Computed values

According to r²SCAN+rVV10, a-Y0.54Si0.27Ti0.12Hf0.07O1.73 (remark: a learned potential made the glass; this method failed its lab check; its conductivities tend to be low) has a Allen-Feldman thermal conductivity (100 K) of 0.422 W/(m K), a Allen-Feldman thermal conductivity (150 K) of 0.574 W/(m K), a Allen-Feldman thermal conductivity (200 K) of 0.678 W/(m K), a Allen-Feldman thermal conductivity (250 K) of 0.750 W/(m K), a Allen-Feldman thermal conductivity (400 K) of 0.864 W/(m K) and a Allen-Feldman thermal conductivity (500 K) of 0.900 W/(m K).
At the r²SCAN+rVV10 level, a-In11Sb57Se14Te18 (remark: a learned potential made the glass; this method failed its lab check; its conductivities tend to be low) shows a Allen-Feldman thermal conductivity (100 K) of 0.172 W/(m K), a Allen-Feldman thermal conductivity (150 K) of 0.180 W/(m K), a Allen-Feldman thermal conductivity (200 K) of 0.183 W/(m K), a Allen-Feldman thermal conductivity (250 K) of 0.184 W/(m K), a Allen-Feldman thermal conductivity (400 K) of 0.186 W/(m K) and a Allen-Feldman thermal conductivity (500 K) of 0.186 W/(m K).
According to r²SCAN+rVV10, a-Si0.72Ca0.28OxNy (N/(N+O) = 0.17) (remark: a learned potential made the glass; this method failed its lab check; its conductivities tend to be low) has a Allen-Feldman thermal conductivity (600 K) of 1.07 W/(m K).
According to r²SCAN+rVV10, a-Hf0.62Sc0.38O1.81 (remark: a learned potential made the glass; this method failed its lab check; its conductivities tend to be low) has a Allen-Feldman thermal conductivity (100 K) of 0.415 W/(m K), a Allen-Feldman thermal conductivity (150 K) of 0.595 W/(m K), a Allen-Feldman thermal conductivity (200 K) of 0.732 W/(m K), a Allen-Feldman thermal conductivity (250 K) of 0.829 W/(m K), a Allen-Feldman thermal conductivity (400 K) of 0.982 W/(m K) and a Allen-Feldman thermal conductivity (500 K) of 1.03 W/(m K).
According to r²SCAN+rVV10, a-Hf0.54Zr0.27Y0.1Si0.09O1.95 (remark: a learned potential made the glass; this method failed its lab check; its conductivities tend to be low) has a Allen-Feldman thermal conductivity (600 K) of 0.988 W/(m K).
At the r²SCAN+rVV10 level, a-Si0.55Ca0.36Mg0.09O1.55 (remark: a learned potential made the glass; this method failed its lab check; its conductivities tend to be low) shows a Allen-Feldman thermal conductivity (100 K) of 0.454 W/(m K), a Allen-Feldman thermal conductivity (150 K) of 0.613 W/(m K), a Allen-Feldman thermal conductivity (200 K) of 0.714 W/(m K), a Allen-Feldman thermal conductivity (250 K) of 0.782 W/(m K), a Allen-Feldman thermal conductivity (400 K) of 0.896 W/(m K) and a Allen-Feldman thermal conductivity (500 K) of 0.936 W/(m K).
According to r²SCAN+rVV10, amorphous Si68Al18P14 oxide (remark: a learned potential made the glass; this method failed its lab check; its conductivities tend to be low) has a Allen-Feldman thermal conductivity (600 K) of 1.06 W/(m K).
According to r²SCAN+rVV10, a-La0.32Zr0.29Mg0.21Hf0.18O1.63 (remark: a learned potential made the glass; this method failed its lab check; its conductivities tend to be low) has a Allen-Feldman thermal conductivity (600 K) of 0.935 W/(m K).